First-principles data

We ran r2SCAN+U, by a search for non-collinear orders on MgCr2O4 (magnesium chromite) (Fd-3m, #227) and found that its net moment μ_net with unconstrained spin directions is 0.00 μB per formula unit.